Calculated properties

[scalar-relativistic MP2] isolated neutral Y–Sn atom pair, lowest electronic state found, head-on collision, by centre-of-mass energy (remark: not checked against measurements): distance of closest approach (at 1 eV) = 2.144 Å, distance of closest approach (at 3 eV) = 2.017 Å, distance of closest approach (at 10 eV) = 1.789 Å, distance of closest approach (at 30 eV) = 1.526 Å, distance of closest approach (at 100 eV) = 1.213 Å, distance of closest approach (at 300 eV) = 0.942 Å
[scalar-relativistic LDA] isolated neutral Co–Nb atom pair, lowest electronic state found, head-on collision, by centre-of-mass energy (remark: not checked against measurements): distance of closest approach (at 1 eV) = 1.471 Å, distance of closest approach (at 3 eV) = 1.431 Å, distance of closest approach (at 10 eV) = 1.337 Å, distance of closest approach (at 30 eV) = 1.194 Å, distance of closest approach (at 100 eV) = 0.989 Å, distance of closest approach (at 300 eV) = 0.793 Å
[scalar-relativistic Hartree-Fock] isolated neutral Si–Sr atom pair, lowest electronic state found, head-on collision, by centre-of-mass energy (remark: not checked against measurements): distance of closest approach (at 1000 eV) = 0.516 Å, distance of closest approach (at 3000 eV) = 0.3381 Å
[scalar-relativistic ωB97M-V] isolated neutral B–Sc atom pair, lowest electronic state found, head-on collision, by centre-of-mass energy (remark: not checked against measurements): distance of closest approach (at 1 eV) = 1.526 Å, distance of closest approach (at 3 eV) = 1.372 Å, distance of closest approach (at 10 eV) = 1.134 Å, distance of closest approach (at 30 eV) = 0.926 Å, distance of closest approach (at 100 eV) = 0.707 Å, distance of closest approach (at 300 eV) = 0.4943 Å